orthorhombic sodium zinc cadmium sulfide Na4ZnCdS4(001) surface (space group No. 23), film thickness 10.9 Å
functional: DFT (PBEsol)
ionization energy: 4.9 eV

trigonal niobium tungsten carbide NbWC(11-20) surface (space group No. 156), film thickness 4.6 Å
functional: DFT (PBEsol)
surface energy: 3.5 J/m2

AlBPN (space group P3m1)
functional: DFT (PBE)
lattice constant a: 3.173 Å
lattice constant c: 5.332 Å
density: 2.956 g/cm³
mean distance to the nearest neighbour: 1.777 Å
mean distance from N to its nearest neighbour: 1.605 Å
mean distance from P to its nearest neighbour: 1.982 Å

tetragonal thallium aluminum selenide TlAlSe2 (space group No. 140)
functional: DFT (r2SCAN)
volume: 27 Å³/atom

ordered PtSe0.25S1.75, neutral point defect V_S (site 3 of 3) in a sheet, cell size N_atoms = 36
functional: hybrid DFT (HSE06)
remark: doubtful
ionization energy: 6.2 eV

trigonal ordered Hf0.5Ti0.5Se2 (space group No. 164), point defect Sb_Ti, 1 in every 4 substituted
functional: PBE+D3(BJ)
lattice constant a: 3.682 Å
lattice constant c: 11.87 Å
mean distance from the doped site to its 6 nearest neighbours: 2.714 Å
change in volume per atom: 4.068 %

hexagonal Co-Zn compound CoZn(10-10) surface (space group No. 191), film thickness 7.1 Å
functional: DFT (PBE)
work function: 4.6 eV

rock-salt niobium carbide
functional: DFT (r2SCAN)
density of states within about 0.2 eV of the Fermi level: 0.354 states/eV per atom
mean Fermi velocity: 8.443 10⁵ m/s

face-centered cubic palladium(111) surface, film thickness 11.4 Å
functional: DFT (PBE)
mean distance to the nearest neighbour: 2.785 Å
distance between the film's outermost nuclei: 9.106 Å
shortest distance between two atoms: 2.781 Å

cubic iron (Fe) (space group No. 225), (110) surface, film thickness 12.0 Å
functional: DFT (PBEsol)
remark: doubtful
mean distance to the nearest neighbour: 2.335 Å
distance between the film's outermost nuclei: 10.57 Å
shortest distance between two atoms: 2.279 Å

monoclinic indium gallium aluminum nitride InGa3Al2N6 (space group No. 8), point defect Mn_Al (site 1 of 2), 16.7% Mn-doped
functional: DFT (r2SCAN)
net spin moment of the cell: 4 μB
largest spin moment on one atom: 3.248 μB

cubic ordered Al0.25In0.75N (space group No. 215)
functional: DFT (r2SCAN)
calculated widest gap near the Fermi level: 0.861 eV
calculated gap between filled and empty levels: 0.861 eV